Simulation summary

Crystal & Symmetry & Method & Remark & Result \\
\hline
IrRhZnGa & F-43m & PET-OMat-S (machine-learned potential) & - & shear modulus (Hill average) 86.44 GPa; Young's modulus (Hill average) 226.1 GPa; elastic constant C11 297.1 GPa; elastic constant C12 145.6 GPa; elastic constant C44 94.41 GPa; Poisson's ratio (Hill average) 0.308 \\
RbCoCrF$_6$ & P312 & PBEsol & - & shear modulus (Hill average) 12.16 GPa; Young's modulus (Hill average) 33.03 GPa; elastic constant C11 71.51 GPa; elastic constant C12 38.65 GPa; elastic constant C13 24.83 GPa; elastic constant C33 44.76 GPa \\
Hf7Ru & I4/mmm & MACE-MPA-0 (machine-learned potential) & doubtful: it relaxed to a cell whose proportions differ from the given one's by over 8% & shear modulus (Hill average) 28.17 GPa; Young's modulus (Hill average) 78.36 GPa; elastic constant C11 154.6 GPa; elastic constant C12 93.82 GPa; elastic constant C13 109.0 GPa; elastic constant C33 143.8 GPa \\
RbK4CuSb2 & R-3m & PET-MAD-S 1.6 (machine-learned potential) & - & shear modulus (Hill average) 8.84 GPa; Young's modulus (Hill average) 22.91 GPa; elastic constant C11 34.73 GPa; elastic constant C12 12.46 GPa; elastic constant C13 5.92 GPa; elastic constant C33 51.13 GPa \\
Al4P3Bi & I-42m & SOGGA11 & - & shear modulus (Hill average) 34.23 GPa; Young's modulus (Hill average) 89.23 GPa; elastic constant C11 107.0 GPa; elastic constant C12 59.86 GPa; elastic constant C13 60.71 GPa \\
Li$_2$HgGeTe$_2$S$_2$ & C2 & PET-OMAD-S+D3(BJ) (machine-learned potential) & - & shear modulus (Hill average) 12.03 GPa; Young's modulus (Hill average) 32.43 GPa; Poisson's ratio (Hill average) 0.348; longitudinal speed of sound in a polycrystal 3.146 km/s; transverse speed of sound in a polycrystal 1.519 km/s; elastic Debye temperature 175.8 K \\
Rb$_2$MnBr$_4$ & I4/mmm & r2SCAN & not the ground state & shear modulus (Hill average) 8.25 GPa; Young's modulus (Hill average) 21.66 GPa; elastic constant C11 35.98 GPa; elastic constant C12 8.80 GPa; elastic constant C13 12.02 GPa; elastic constant C33 36.31 GPa \\
MgNbFe$_2$ & Fm-3m & PET-OMat-S (machine-learned potential) & doubtful: the cell is unstable against strain in DFT & shear modulus (Hill average) 67.91 GPa; Young's modulus (Hill average) 174.5 GPa; elastic constant C11 222.0 GPa; elastic constant C12 92.04 GPa; elastic constant C44 69.93 GPa; Poisson's ratio (Hill average) 0.285 \\